Simulation summary

Calculations on Co2Sb2TaY (Pmn2_1, No. 31) with r²SCAN shifted to the HSE06 gap yield an index of refraction for a-polarized light (589 nm) of 5.66, a refractive index for 589 nm light polarised parallel to the b-axis of 5.52 and a refractive index along the c axis at 589 nm of 5.64.